Simulation summary

BaCu₃O₄ (Cmmm, no. 65), Mn_Cu center (site 2 of 2), 1 out of 12; DFT-r2SCAN (remark: doubtful: the moment doesn't fit the electron count, so bands are partly filled on this k-mesh); calculated maximum gap around the Fermi energy: 0.518 eV; calculated E_gap (HOMO-LUMO): 0.000 eV